{"formula": "Be₃ZnSe₄", "sg": "P3m1", "xc": "HSE06", "HSE06 hole complexity factor": 1.6, "smallest eigenvalue of the HSE06 hole effective mass tensor [m_e]": 0.39, "largest principal hole effective mass (HSE06) [m_e]": 11.92, "minimum same-k energy spacing between the topmost valence band and the next near the valence band maximum in HSE06 [eV]": 0.22, "assured p-type complexity factor at the HSE06 level": 1.6, "assured valence-band density of states effective mass at the HSE06 level [m_e]": 0.80}